{"compound": "BaAg5Ga2", "space_group": "Immm, no. 71", "method": "hybrid DFT (HSE06)", "remark": "doubtful: it includes the strain energy of another functional's geometry", "formation energy [eV atom⁻¹]": -0.14}
{"compound": "ordered AlAs0.75Sb0.25", "space_group": "Cm, no. 8", "method": "DFT (PBEsol)", "formation energy [eV atom⁻¹]": -0.33}